Calculated properties

With rev-vdW-DF2, we obtain for the step H2* + O* → OH* + H* on Mo(110) with a preadsorbed O coverage of 10.7 nm⁻² (lateral cell area: 1.12 nm²) (remark: not checked against measurements; the layer rearranges into a lower form than its reference; the layer has a lower arrangement that the search missed) a reaction energy at infinite separation of the adsorbed species of -0.18 eV.